harmonic transition-state theory on RPBE//rev-vdW-DF2 predicts that the reaction CH3OH* → CH3O* + H* on Rh(100) has a lg(k_fwd/s⁻¹) at 200 °C of 7.1, a lg(k_fwd/s⁻¹) at 300 °C of 8.0, a lg(k_fwd/s⁻¹) at 400 °C of 8.6, a log₁₀(k_−1/s⁻¹), reverse step, per site with θ = 1 for each reacting adsorbate, T = 300 °C of 6.4 and a log10 of the fraction of gas-phase collisions with the surface that lead to reaction at 300 °C of -7.5.